First-principles data

## Ti$_{2}$La$_{2}$SiO$_{9}$ in No. 12
r2SCAN meta-GGA results
volumetric mass density: 5.18 g cm⁻³
E$_{hull}$ (compound itself excluded from the hull): -6 meV atom⁻¹
cohesive energy of the solid: 6.91 eV per atom

## Sn(100) on CeO2(110) (fluorite structure)
r2SCAN+rVV10 results
interfacial distance: 2.60 Å